Relaxed structures from a DFT study of S on O's site next to Ta on Hf's site in HfO2 (P21/c)

They can include metastable forms and reference structures, such as a clean host or a free molecule. Learned potentials proposed many of the starting structures, and made any amorphous part.

A periodic cell (Hf47O95STa, charge +1), relaxed in HSE06:
144
Lattice="-4.2463 10.3485 -5.2284 4.2463 10.3485 5.2284 11.134 -5.1742 -5.2284" pbc="T T T"
Hf 7.783 7.602 -8.962
O 6.245 6.33 -7.922
O 6.651 9.151 -7.778
O 6.675 3.892 -7.647
O 8.513 1.72 -7.021
O 3.413 6.869 -7.042
Hf 5.044 2.736 -6.751
Hf 5.136 7.96 -6.769
Hf 0 7.992 -6.75
S 8.256 7.224 -6.49
Hf 7.332 0.199 -6.311
Hf 2.216 5.385 -6.317
Hf 2.217 10.542 -6.306
Hf 7.382 10.57 -6.334
Ta 7.173 5.186 -6.23
O 8.914 4.339 -6.06
O 9.238 9.674 -6.112
O 9.062 -0.866 -6.035
O 3.925 4.27 -6.008
O 3.933 9.447 -6.041
O -1.202 9.482 -6
O 5.713 6.394 -5.357
O 5.786 11.667 -5.351
O 10.885 -3.824 -5.325
O 5.759 1.326 -5.332
O 10.891 1.337 -5.343
O 0.651 6.513 -5.341
O 10.928 6.531 -5.326
O 0.645 11.673 -5.327
O 10.935 11.717 -5.324
O 6.224 3.812 -5.096
O 1.116 9.025 -5.108
O 6.227 8.993 -5.128
O 8.05 0.83 -4.405
O 2.934 6.035 -4.408
O -2.184 11.237 -4.361
O 2.967 11.209 -4.431
O 8.071 11.19 -4.415
O 7.883 5.768 -4.256
Hf 4.686 10.113 -4.151
Hf 9.809 10.153 -4.157
Hf 9.774 15.302 -4.15
Hf 9.794 -0.201 -4.144
Hf 4.625 4.953 -4.094
Hf 9.76 4.963 -4.113
Hf -0.454 10.155 -4.127
Hf 6.905 2.337 -3.66
Hf 12.016 2.391 -3.707
Hf 6.925 7.514 -3.738
Hf 12.04 7.543 -3.685
Hf 1.769 7.558 -3.697
Hf 1.811 12.722 -3.727
Hf 6.879 12.71 -3.717
Hf 12.039 12.712 -3.694
O 8.653 8.581 -3.49
O 8.643 -1.755 -3.428
O 3.476 3.44 -3.39
O 8.663 3.368 -3.447
O 3.487 8.634 -3.415
O -1.646 8.654 -3.392
O -1.58 13.783 -3.397
O 3.525 13.795 -3.436
O 8.631 13.775 -3.421
O 5.323 1.237 -2.71
O 10.465 1.272 -2.731
O 5.313 6.43 -2.73
O 10.433 6.425 -2.735
O 0.185 6.458 -2.716
O 0.21 11.647 -2.71
O 5.318 11.592 -2.734
O 10.453 11.603 -2.725
O 5.33 16.776 -2.727
O 5.816 -1.267 -2.5
O 0.682 3.935 -2.499
O 5.798 3.904 -2.497
O 10.922 3.938 -2.515
O 0.668 9.116 -2.497
O 5.816 9.074 -2.518
O 10.931 9.091 -2.508
O 0.788 14.341 -2.536
O 5.821 14.261 -2.505
O 2.503 1.709 -1.786
O 7.64 1.708 -1.793
O 12.738 1.776 -1.802
O 2.511 6.895 -1.81
O 7.626 6.923 -1.814
O 12.759 6.897 -1.808
O 7.611 12.04 -1.826
O 2.507 12.086 -1.806
O 2.534 17.266 -1.821
Hf -0.893 2.808 -1.531
Hf 4.229 2.792 -1.508
Hf 9.373 2.787 -1.529
Hf -0.902 7.972 -1.537
Hf 4.239 7.969 -1.535
Hf 9.354 7.976 -1.538
Hf 4.243 13.153 -1.527
Hf -0.647 13.259 -1.5
Hf 1.323 0.216 -1.06
Hf 1.336 5.4 -1.083
Hf 6.469 5.39 -1.103
Hf 11.58 5.39 -1.092
Hf 6.438 10.538 -1.09
Hf 1.349 10.568 -1.076
Hf 1.382 15.797 -1.082
O 3.05 4.307 -0.793
O 8.194 4.315 -0.832
O 13.312 4.322 -0.815
O 3.05 9.472 -0.799
O 8.183 9.486 -0.823
O 3.081 14.676 -0.806
O 4.891 6.503 -0.116
O 10.014 6.51 -0.121
O 4.88 11.674 -0.113
O 5.371 3.839 0.102
O 10.497 3.838 0.104
O 0.248 3.854 0.105
O 0.152 9.032 0.088
O 5.367 9.014 0.111
O 10.488 9.013 0.11
O 0.326 14.222 0.12
O 5.374 14.182 0.118
O 0.231 19.384 0.155
O 2.066 6.047 0.817
O 7.204 6.047 0.795
O 12.316 6.032 0.801
O 2.081 11.212 0.814
O 7.198 11.221 0.795
O 2.109 16.426 0.808
Hf 3.8 4.976 1.079
Hf 8.926 4.967 1.076
Hf 3.796 10.134 1.094
Hf 8.914 10.132 1.082
Hf 3.814 15.308 1.089
Hf 11.147 7.545 1.529
Hf 6.026 7.551 1.52
Hf 6.012 12.707 1.536
O 2.608 8.638 1.805
O 7.739 8.646 1.817
O 2.622 13.811 1.81
O 4.449 6.459 2.504
O 4.441 11.608 2.512
O 4.925 9.106 2.743
Hf 3.353 7.984 3.7

A periodic cell (Hf47O95STa, net moment 1 μB), relaxed in HSE06:
144
Lattice="-4.2463 10.3485 -5.2284 4.2463 10.3485 5.2284 11.134 -5.1742 -5.2284" pbc="T T T"
Hf 7.774 7.59 -8.948
O 6.22 6.39 -7.971
O 6.655 9.159 -7.778
O 6.638 3.853 -7.716
O 8.517 1.713 -7.029
O 3.407 6.877 -7.04
Hf 5.052 2.74 -6.758
Hf 5.147 7.954 -6.762
Hf -0.007 7.99 -6.748
S 8.312 7.254 -6.493
Hf 7.336 0.198 -6.318
Hf 2.216 5.388 -6.318
Hf 2.219 10.541 -6.302
Hf 7.381 10.568 -6.329
Hf 7.188 5.172 -6.225
O 9.25 9.71 -6.116
O 9.068 -0.87 -6.033
O 3.922 4.283 -6.022
O 9.018 4.297 -6.018
O 3.929 9.446 -6.038
O -1.2 9.485 -6
O 10.895 -3.826 -5.338
O 5.757 1.296 -5.345
O 10.897 1.339 -5.341
O 5.685 6.447 -5.32
O 0.643 6.514 -5.345
O 10.938 6.576 -5.34
O 0.642 11.674 -5.329
O 5.781 11.671 -5.35
O 10.932 11.722 -5.321
O 6.172 3.758 -5.078
O 1.114 9.021 -5.105
O 6.229 9.016 -5.126
O 8.052 0.835 -4.412
O 2.923 6.028 -4.406
O -2.18 11.246 -4.364
O 2.963 11.203 -4.43
O 8.067 11.19 -4.409
O 7.914 5.789 -4.204
Hf 4.682 10.112 -4.15
Hf 9.803 10.152 -4.154
Hf 9.793 -0.201 -4.14
Hf 9.758 4.948 -4.12
Hf 4.636 4.958 -4.104
Hf -0.454 10.157 -4.119
Hf 9.781 15.3 -4.14
Hf 6.896 2.334 -3.669
Hf 12.023 2.392 -3.703
Hf 6.923 7.509 -3.747
Hf 12.036 7.54 -3.692
Hf 1.766 7.552 -3.695
Hf 1.8 12.724 -3.72
Hf 6.873 12.712 -3.717
Hf 12.031 12.72 -3.692
O 8.652 8.587 -3.485
O 8.631 -1.737 -3.423
O 8.658 3.362 -3.436
O 3.471 3.45 -3.387
O 3.486 8.626 -3.414
O -1.644 8.652 -3.397
O -1.536 13.773 -3.356
O 3.534 13.786 -3.446
O 8.6 13.785 -3.428
O 5.32 1.238 -2.716
O 10.464 1.274 -2.73
O 0.197 6.444 -2.723
O 5.311 6.426 -2.715
O 10.444 6.427 -2.735
O 5.316 11.591 -2.733
O 10.448 11.588 -2.726
O 0.208 11.656 -2.709
O 5.327 16.778 -2.729
O 0.829 14.326 -2.567
O 5.809 -1.265 -2.5
O 0.682 3.928 -2.494
O 5.798 3.907 -2.494
O 10.923 3.934 -2.509
O 0.671 9.121 -2.497
O 5.81 9.078 -2.516
O 10.939 9.087 -2.513
O 5.817 14.265 -2.504
O 2.507 1.707 -1.792
O 7.635 1.707 -1.788
O 12.734 1.79 -1.792
O 2.511 6.892 -1.8
O 7.614 6.943 -1.793
O 12.766 6.892 -1.81
O 7.607 12.042 -1.825
O 2.525 12.076 -1.816
O 2.524 17.26 -1.816
Hf -0.892 2.805 -1.532
Hf 4.233 2.796 -1.512
Hf 9.369 2.786 -1.529
Hf -0.897 7.985 -1.523
Hf 4.239 7.973 -1.535
Hf 9.354 7.972 -1.541
Hf 4.242 13.153 -1.531
Ta -0.682 13.29 -1.52
Hf 1.325 0.217 -1.066
Hf 1.335 5.396 -1.079
Hf 6.47 5.394 -1.106
Hf 11.58 5.391 -1.092
Hf 6.441 10.54 -1.093
Hf 1.339 10.586 -1.079
Hf 1.358 15.779 -1.087
O 3.043 4.293 -0.775
O 8.195 4.321 -0.835
O 13.315 4.326 -0.812
O 3.056 9.482 -0.805
O 8.185 9.487 -0.823
O 3.073 14.669 -0.811
O 4.887 6.503 -0.108
O 10.011 6.506 -0.123
O 4.887 11.675 -0.116
O 5.373 3.841 0.091
O 10.492 3.839 0.104
O 0.253 3.851 0.115
O 0.218 9.036 0.106
O 5.37 9.012 0.11
O 10.49 9.003 0.107
O 0.305 14.2 0.104
O 5.37 14.183 0.117
O 0.239 19.388 0.135
O 2.068 6.033 0.83
O 7.198 6.041 0.802
O 12.314 6.034 0.801
O 2.087 11.217 0.81
O 7.201 11.22 0.796
O 2.097 16.41 0.806
Hf 3.819 4.981 1.081
Hf 8.924 4.966 1.076
Hf 3.797 10.135 1.085
Hf 8.918 10.129 1.077
Hf 3.806 15.309 1.086
Hf 11.151 7.545 1.531
Hf 6.025 7.551 1.525
Hf 6.015 12.71 1.534
O 2.621 8.634 1.805
O 7.737 8.641 1.815
O 2.622 13.809 1.808
O 4.444 6.456 2.509
O 4.445 11.607 2.505
O 4.932 9.106 2.737
Hf 3.354 7.988 3.704

A periodic cell (Hf47O95STa, charge -1, net moment 2 μB), relaxed in HSE06:
144
Lattice="-4.2463 10.3485 -5.2284 4.2463 10.3485 5.2284 11.134 -5.1742 -5.2284" pbc="T T T"
Hf 7.796 7.598 -8.939
O 6.21 6.393 -7.969
O 6.649 9.165 -7.779
O 6.644 3.858 -7.72
O 8.517 1.707 -7.031
O 3.407 6.879 -7.037
Hf 5.062 2.743 -6.764
Hf 5.157 7.955 -6.763
Hf -0.016 7.984 -6.748
S 8.316 7.266 -6.485
Hf 7.333 0.195 -6.323
Hf 2.219 5.388 -6.316
Hf 2.22 10.544 -6.302
Hf 7.397 10.572 -6.328
Hf 7.198 5.189 -6.227
O 9.244 9.75 -6.123
O 9.063 -0.878 -6.031
O 3.925 4.283 -6.026
O 9.019 4.295 -6.02
O 3.929 9.445 -6.041
O -1.199 9.484 -6.004
O 5.777 11.677 -5.353
O 10.897 -3.825 -5.34
O 5.757 1.296 -5.349
O 10.891 1.33 -5.346
O 5.677 6.446 -5.317
O 0.648 6.516 -5.345
O 10.932 6.49 -5.286
O 0.641 11.675 -5.333
O 10.934 11.734 -5.324
O 6.175 3.758 -5.085
O 1.114 9.021 -5.104
O 6.225 9.018 -5.124
O 8.051 0.83 -4.415
O 2.924 6.025 -4.404
O -2.179 11.238 -4.363
O 2.967 11.206 -4.441
O 8.064 11.197 -4.405
O 7.911 5.78 -4.191
Hf 4.681 10.117 -4.155
Hf 9.804 10.127 -4.175
Hf 9.796 -0.202 -4.141
Hf 4.642 4.957 -4.108
Hf 9.772 4.967 -4.126
Hf -0.448 10.151 -4.115
Hf 9.789 15.306 -4.14
Hf 6.924 7.507 -3.751
Hf 6.905 2.338 -3.675
Hf 12.025 2.394 -3.708
Hf 12.026 7.545 -3.702
Hf 1.766 7.553 -3.693
Hf 1.793 12.728 -3.713
Hf 6.878 12.713 -3.721
Hf 12.032 12.713 -3.698
O 8.638 8.592 -3.47
O 3.55 13.777 -3.46
O 8.628 -1.735 -3.421
O 3.478 3.445 -3.394
O 8.664 3.353 -3.444
O 3.487 8.629 -3.416
O -1.643 8.651 -3.395
O -1.546 13.79 -3.4
O 8.604 13.79 -3.429
O 5.324 1.24 -2.718
O 10.466 1.279 -2.738
O 0.201 6.438 -2.723
O 5.31 6.425 -2.716
O 10.437 6.435 -2.715
O 0.224 11.621 -2.716
O 5.328 11.59 -2.738
O 10.451 11.581 -2.733
O 5.327 16.776 -2.727
O 0.88 14.349 -2.605
O 5.804 -1.266 -2.496
O 0.687 3.925 -2.494
O 5.804 3.908 -2.503
O 10.924 3.946 -2.513
O 0.672 9.106 -2.493
O 5.808 9.08 -2.514
O 10.931 9.077 -2.497
O 5.824 14.269 -2.505
O 2.51 1.711 -1.79
O 7.637 1.709 -1.791
O 12.724 1.815 -1.79
O 2.513 6.894 -1.804
O 7.608 6.947 -1.789
O 12.77 6.889 -1.819
O 7.612 12.048 -1.822
O 2.557 12.06 -1.839
O 2.519 17.254 -1.819
Hf -0.891 2.805 -1.533
Hf 4.238 2.798 -1.516
Hf 9.372 2.789 -1.537
Hf -0.896 7.985 -1.52
Hf 4.238 7.98 -1.533
Hf 9.352 7.971 -1.535
Hf 4.246 13.153 -1.539
Ta -0.661 13.284 -1.523
Hf 1.326 0.219 -1.065
Hf 1.337 5.396 -1.081
Hf 6.469 5.395 -1.109
Hf 11.582 5.396 -1.091
Hf 6.445 10.542 -1.095
Hf 1.329 10.609 -1.077
Hf 1.339 15.753 -1.089
O 3.053 4.306 -0.795
O 8.2 4.327 -0.843
O 13.318 4.334 -0.811
O 3.053 9.479 -0.801
O 8.185 9.491 -0.817
O 3.083 14.666 -0.814
O 4.893 6.509 -0.111
O 10.012 6.509 -0.115
O 4.898 11.679 -0.12
O 5.378 3.839 0.071
O 10.497 3.843 0.101
O 0.253 3.853 0.113
O 0.223 9.016 0.104
O 5.373 9.015 0.111
O 10.487 9.004 0.115
O 5.378 14.185 0.118
O 0.243 19.393 0.133
O 0.353 14.251 0.154
O 2.071 6.046 0.821
O 7.201 6.039 0.799
O 12.316 6.04 0.802
O 7.202 11.219 0.8
O 2.12 11.254 0.794
O 2.114 16.425 0.8
Hf 3.821 4.973 1.082
Hf 8.926 4.964 1.073
Hf 3.798 10.138 1.079
Hf 8.919 10.129 1.082
Hf 3.802 15.308 1.082
Hf 6.022 7.544 1.528
Hf 11.151 7.546 1.537
Hf 6.017 12.712 1.533
O 2.617 8.649 1.806
O 7.736 8.638 1.813
O 2.625 13.814 1.815
O 4.43 6.464 2.505
O 4.452 11.608 2.504
O 4.934 9.108 2.737
Hf 3.356 7.991 3.704

A periodic cell (Hf47O95STa, charge +1), relaxed in DD-r2SCAN (22% exact exchange):
144
Lattice="-4.2408 10.328 -5.2028 4.2408 10.328 5.2028 11.0645 -5.164 -5.2028" pbc="T T T"
Hf 7.715 7.585 -8.918
O 6.183 6.312 -7.877
O 6.598 9.13 -7.744
O 6.622 3.883 -7.617
O 8.433 1.734 -6.967
O 3.358 6.872 -6.989
Hf 5.087 7.938 -6.735
Hf -0.021 7.969 -6.716
S 8.188 7.214 -6.44
Hf 7.273 0.191 -6.279
Hf 2.181 5.366 -6.286
Hf 2.183 10.516 -6.276
Hf 7.322 10.541 -6.303
Ta 7.119 5.171 -6.202
O 9.182 9.663 -6.098
O 9.011 -0.847 -6.023
O 3.898 4.278 -5.997
O 8.86 4.345 -6.043
O 3.905 9.446 -6.031
O -1.204 9.478 -5.987
O 10.807 -3.819 -5.293
O 5.707 1.322 -5.301
O 10.812 1.332 -5.312
O 5.663 6.381 -5.325
O 0.622 6.499 -5.309
O 10.851 6.513 -5.294
O 0.616 11.649 -5.297
O 5.732 11.643 -5.32
O 10.856 11.691 -5.293
O 6.18 3.798 -5.077
O 1.098 9.001 -5.088
O 6.18 8.974 -5.107
O 7.979 0.802 -4.362
O 2.888 5.999 -4.368
O 8.002 11.144 -4.377
O 2.921 11.163 -4.392
O -2.202 11.194 -4.325
O 7.818 5.739 -4.216
Hf 9.731 -0.202 -4.123
Hf 4.588 4.942 -4.073
Hf 9.698 4.955 -4.092
Hf -0.466 10.134 -4.106
Hf 4.648 10.093 -4.13
Hf 9.748 10.131 -4.136
Hf 9.713 15.27 -4.129
Hf 11.941 2.385 -3.689
Hf 1.744 7.543 -3.678
Hf 6.877 7.5 -3.722
Hf 11.967 7.527 -3.666
Hf 1.787 12.696 -3.711
Hf 6.83 12.684 -3.7
Hf 11.963 12.687 -3.675
Hf 6.856 2.333 -3.644
O 8.609 8.546 -3.485
O 8.604 -1.779 -3.431
O 8.621 3.338 -3.45
O 3.461 3.408 -3.392
O -1.639 8.615 -3.39
O 3.471 8.592 -3.416
O -1.576 13.734 -3.395
O 3.508 13.744 -3.437
O 8.589 13.724 -3.422
O 5.279 1.229 -2.692
O 10.397 1.263 -2.712
O 0.166 6.438 -2.697
O 5.27 6.412 -2.713
O 10.366 6.407 -2.715
O 0.193 11.616 -2.693
O 5.274 11.563 -2.716
O 10.384 11.573 -2.706
O 5.287 16.737 -2.708
O 5.783 -1.266 -2.493
O 0.674 3.924 -2.492
O 5.764 3.894 -2.491
O 10.864 3.929 -2.508
O 0.66 9.095 -2.489
O 5.784 9.054 -2.511
O 10.873 9.072 -2.501
O 5.788 14.231 -2.498
O 0.778 14.309 -2.528
O 2.467 1.721 -1.76
O 7.58 1.724 -1.766
O 12.653 1.788 -1.774
O 2.475 6.898 -1.782
O 7.567 6.924 -1.789
O 12.674 6.9 -1.78
O 7.55 12.034 -1.799
O 2.471 12.079 -1.778
O 2.498 17.247 -1.795
Hf -0.895 2.795 -1.522
Hf 4.202 2.779 -1.501
Hf 9.321 2.775 -1.522
Hf -0.905 7.949 -1.527
Hf 4.213 7.946 -1.527
Hf 9.302 7.954 -1.529
Hf 4.216 13.119 -1.519
Hf 9.239 13.052 -1.515
Hf -0.649 13.223 -1.494
Hf 1.309 0.208 -1.056
Hf 1.321 5.382 -1.078
Hf 6.43 5.372 -1.1
Hf 11.515 5.372 -1.087
Hf 1.335 10.539 -1.071
Hf 6.399 10.51 -1.085
Hf 1.367 15.758 -1.077
O 3.044 4.314 -0.806
O 8.163 4.322 -0.847
O 13.257 4.331 -0.828
O 3.045 9.47 -0.813
O 8.151 9.484 -0.835
O 3.074 14.662 -0.819
O 4.857 6.488 -0.111
O 9.956 6.495 -0.115
O 4.847 11.649 -0.108
O 0.25 3.839 0.099
O 5.348 3.826 0.096
O 10.449 3.824 0.098
O 0.155 9.009 0.084
O 5.343 8.99 0.106
O 10.439 8.988 0.105
O 5.351 14.148 0.112
O 0.326 14.186 0.114
O 0.233 19.339 0.149
O 2.04 6.011 0.831
O 7.155 6.012 0.807
O 12.24 5.994 0.817
O 2.055 11.165 0.829
O 7.148 11.174 0.808
O 2.083 16.37 0.823
Hf 3.782 4.966 1.074
Hf 8.883 4.957 1.071
Hf 3.779 10.112 1.09
Hf 8.872 10.111 1.079
Hf 3.796 15.277 1.085
Hf 5.996 7.535 1.512
Hf 11.092 7.529 1.521
Hf 5.981 12.681 1.528
O 2.611 8.595 1.779
O 7.717 8.604 1.791
O 2.626 13.759 1.784
O 4.425 6.439 2.497
O 4.417 11.578 2.506
O 4.912 9.084 2.724
Hf 3.345 7.96 3.683

A periodic cell (Hf47O95STa, net moment 1 μB), relaxed in DD-r2SCAN (22% exact exchange):
144
Lattice="-4.2408 10.328 -5.2028 4.2408 10.328 5.2028 11.0645 -5.164 -5.2028" pbc="T T T"
Hf 7.712 7.581 -8.904
O 6.164 6.378 -7.927
O 6.593 3.852 -7.685
O 6.607 9.146 -7.745
O 8.444 1.734 -6.975
O 3.358 6.888 -6.989
Hf 5.013 2.736 -6.725
Hf 5.104 7.941 -6.729
Hf -0.021 7.974 -6.716
S 8.243 7.256 -6.439
Hf 7.284 0.198 -6.288
Hf 2.189 5.378 -6.288
Hf 2.191 10.523 -6.275
Hf 7.329 10.548 -6.299
Hf 7.14 5.165 -6.199
O 9.202 9.711 -6.103
O 9.025 -0.843 -6.022
O 3.903 4.298 -6.013
O 8.972 4.315 -6.007
O -1.196 9.487 -5.988
O 3.907 9.452 -6.029
O 10.824 -3.814 -5.306
O 5.712 1.3 -5.315
O 10.825 1.34 -5.31
O 5.64 6.442 -5.291
O 0.621 6.507 -5.314
O 10.869 6.562 -5.307
O 0.62 11.657 -5.301
O 5.734 11.654 -5.32
O 10.862 11.704 -5.291
O 6.135 3.752 -5.06
O 1.103 9.005 -5.086
O 6.188 9.005 -5.105
O 7.988 0.815 -4.371
O 2.885 6 -4.368
O 2.924 11.166 -4.393
O 8.006 11.152 -4.373
O -2.191 11.209 -4.327
O 7.853 5.765 -4.163
Hf 9.738 -0.194 -4.12
Hf 9.702 4.949 -4.101
Hf 4.606 4.954 -4.084
Hf -0.458 10.143 -4.1
Hf 4.651 10.1 -4.13
Hf 9.749 10.138 -4.136
Hf 9.727 15.276 -4.121
Hf 6.855 2.338 -3.653
Hf 11.955 2.394 -3.686
Hf 1.748 7.544 -3.678
Hf 6.882 7.503 -3.732
Hf 11.97 7.532 -3.674
Hf 1.784 12.706 -3.705
Hf 6.832 12.694 -3.701
Hf 11.964 12.701 -3.675
O 8.616 8.56 -3.481
O 8.597 -1.752 -3.428
O 8.625 3.34 -3.441
O 3.462 3.427 -3.39
O -1.629 8.619 -3.397
O 3.476 8.594 -3.415
O -1.529 13.731 -3.354
O 3.523 13.744 -3.447
O 8.566 13.74 -3.431
O 5.284 1.238 -2.699
O 10.403 1.272 -2.712
O 0.185 6.432 -2.704
O 5.276 6.416 -2.699
O 10.383 6.418 -2.717
O 0.202 11.63 -2.695
O 5.279 11.569 -2.716
O 10.387 11.567 -2.709
O 5.29 16.746 -2.711
O 0.82 14.305 -2.558
O 5.782 -1.256 -2.494
O 0.681 3.925 -2.488
O 5.772 3.905 -2.488
O 10.872 3.933 -2.504
O 0.67 9.106 -2.49
O 5.785 9.065 -2.511
O 10.888 9.076 -2.507
O 5.791 14.243 -2.498
O 2.48 1.727 -1.767
O 7.582 1.731 -1.763
O 12.654 1.811 -1.764
O 2.484 6.901 -1.775
O 12.687 6.903 -1.782
O 7.562 6.953 -1.77
O 7.553 12.044 -1.799
O 2.498 12.075 -1.79
O 2.497 17.248 -1.791
Hf -0.887 2.8 -1.523
Hf 4.213 2.791 -1.506
Hf 9.324 2.782 -1.523
Hf -0.892 7.97 -1.514
Hf 4.22 7.957 -1.528
Hf 9.309 7.958 -1.534
Hf 4.222 13.127 -1.524
Ta -0.681 13.257 -1.515
Hf 1.317 0.216 -1.063
Hf 1.327 5.385 -1.075
Hf 6.44 5.384 -1.105
Hf 11.523 5.38 -1.088
Hf 6.409 10.519 -1.09
Hf 1.334 10.563 -1.074
Hf 1.352 15.748 -1.082
O 8.171 4.337 -0.851
O 3.042 4.306 -0.788
O 13.267 4.342 -0.828
O 3.057 9.485 -0.819
O 8.16 9.492 -0.836
O 3.073 14.663 -0.825
O 4.86 6.495 -0.104
O 9.959 6.5 -0.118
O 4.86 11.657 -0.111
O 0.262 3.843 0.108
O 5.357 3.835 0.085
O 10.451 3.834 0.097
O 0.227 9.018 0.1
O 5.354 8.995 0.104
O 10.448 8.987 0.1
O 0.311 14.17 0.098
O 5.354 14.156 0.11
O 0.248 19.351 0.128
O 2.05 6.005 0.844
O 7.156 6.014 0.812
O 12.245 6.004 0.815
O 2.07 11.178 0.824
O 7.157 11.181 0.808
O 2.079 16.36 0.82
Hf 3.807 4.977 1.076
Hf 8.889 4.964 1.07
Hf 3.788 10.12 1.081
Hf 8.883 10.116 1.072
Hf 3.796 15.285 1.081
Hf 6.002 7.542 1.515
Hf 11.103 7.537 1.521
Hf 5.992 12.691 1.525
O 2.631 8.599 1.778
O 7.721 8.607 1.788
O 2.633 13.764 1.781
O 4.427 6.444 2.501
O 4.428 11.584 2.498
O 4.925 9.092 2.717
Hf 3.352 7.972 3.686

A periodic cell (Hf47O95STa, charge -1, net moment 2 μB), relaxed in DD-r2SCAN (22% exact exchange):
144
Lattice="-4.2408 10.328 -5.2028 4.2408 10.328 5.2028 11.0645 -5.164 -5.2028" pbc="T T T"
Hf 7.731 7.588 -8.893
O 6.151 6.379 -7.923
O 6.597 3.856 -7.688
O 6.599 9.152 -7.745
O 8.441 1.728 -6.976
O 3.357 6.889 -6.985
Hf 5.021 2.738 -6.73
Hf 5.112 7.94 -6.729
Hf -0.031 7.968 -6.715
S 8.243 7.268 -6.43
Hf 7.278 0.194 -6.291
Hf 2.189 5.377 -6.286
Hf 2.19 10.525 -6.273
Hf 7.341 10.55 -6.297
Hf 7.147 5.181 -6.2
O 9.193 9.752 -6.108
O 9.017 -0.851 -6.019
O 3.904 4.298 -6.015
O 8.971 4.312 -6.006
O -1.197 9.486 -5.991
O 3.905 9.451 -6.031
O 10.824 -3.813 -5.306
O 5.71 1.299 -5.318
O 10.818 1.331 -5.313
O 5.63 6.44 -5.286
O 0.624 6.508 -5.313
O 10.867 6.477 -5.255
O 0.617 11.657 -5.304
O 5.728 11.66 -5.322
O 10.863 11.715 -5.291
O 6.136 3.752 -5.065
O 1.102 9.005 -5.084
O 6.181 9.007 -5.103
O 7.984 0.809 -4.372
O 2.885 5.996 -4.364
O 2.926 11.169 -4.402
O 7.999 11.158 -4.366
O -2.193 11.199 -4.324
Hf 9.748 10.114 -4.154
Hf 9.738 -0.196 -4.121
Hf 4.61 4.953 -4.087
Hf 9.713 4.965 -4.105
O 7.848 5.755 -4.148
Hf -0.455 10.136 -4.094
Hf 4.649 10.105 -4.133
Hf 9.732 15.281 -4.119
Hf 6.861 2.341 -3.659
Hf 11.955 2.395 -3.689
Hf 1.747 7.544 -3.674
Hf 6.882 7.5 -3.736
Hf 11.958 7.536 -3.684
Hf 1.774 12.708 -3.696
Hf 6.834 12.694 -3.704
Hf 11.963 12.695 -3.678
O 8.599 8.565 -3.465
O 3.536 13.735 -3.458
O 8.591 -1.751 -3.424
O 8.628 3.33 -3.447
O 3.467 3.42 -3.397
O -1.63 8.618 -3.393
O 3.475 8.596 -3.416
O -1.543 13.75 -3.405
O 8.568 13.744 -3.431
O 5.285 1.239 -2.701
O 10.403 1.276 -2.718
O 0.186 6.426 -2.703
O 5.273 6.414 -2.699
O 10.374 6.425 -2.697
O 0.221 11.591 -2.702
O 5.289 11.568 -2.719
O 10.387 11.56 -2.714
O 5.288 16.744 -2.708
O 0.87 14.33 -2.594
O 5.776 -1.258 -2.489
O 0.685 3.921 -2.487
O 5.775 3.905 -2.495
O 10.87 3.945 -2.507
O 0.671 9.088 -2.484
O 5.782 9.066 -2.508
O 10.878 9.065 -2.489
O 5.795 14.246 -2.498
O 2.48 1.73 -1.763
O 7.581 1.732 -1.765
O 12.642 1.835 -1.76
O 2.485 6.902 -1.778
O 12.689 6.899 -1.79
O 7.555 6.956 -1.765
O 7.555 12.049 -1.794
O 2.527 12.058 -1.81
O 2.492 17.241 -1.794
Hf -0.888 2.799 -1.524
Hf 4.215 2.793 -1.508
Hf 9.325 2.784 -1.53
Hf -0.893 7.969 -1.51
Hf 4.218 7.962 -1.526
Hf 9.304 7.957 -1.526
Hf 4.224 13.127 -1.529
Ta -0.663 13.25 -1.517
Hf 1.317 0.218 -1.059
Hf 1.328 5.386 -1.076
Hf 6.437 5.384 -1.107
Hf 11.522 5.385 -1.086
Hf 6.412 10.521 -1.091
Hf 1.323 10.581 -1.072
Hf 1.333 15.724 -1.083
O 8.174 4.34 -0.857
O 3.052 4.321 -0.809
O 13.267 4.35 -0.825
O 3.053 9.479 -0.812
O 8.158 9.495 -0.829
O 3.08 14.659 -0.826
O 4.866 6.5 -0.106
O 9.958 6.501 -0.109
O 4.869 11.66 -0.114
O 0.258 3.845 0.107
O 5.36 3.832 0.067
O 10.453 3.836 0.095
O 0.23 8.998 0.1
O 5.357 8.997 0.106
O 10.443 8.987 0.11
O 0.356 14.222 0.15
O 5.359 14.157 0.112
O 0.249 19.355 0.128
O 2.052 6.019 0.834
O 7.157 6.011 0.81
O 12.245 6.008 0.817
O 2.102 11.211 0.811
O 7.157 11.179 0.814
O 2.095 16.377 0.815
Hf 3.807 4.969 1.078
Hf 8.888 4.961 1.069
Hf 3.788 10.122 1.077
Hf 8.882 10.116 1.078
Hf 3.791 15.283 1.079
Hf 5.998 7.535 1.519
Hf 11.101 7.537 1.528
Hf 5.992 12.693 1.525
O 2.625 8.612 1.782
O 7.72 8.603 1.787
O 2.634 13.77 1.79
O 4.412 6.452 2.499
O 4.433 11.585 2.499
O 4.926 9.093 2.719
Hf 3.352 7.974 3.688
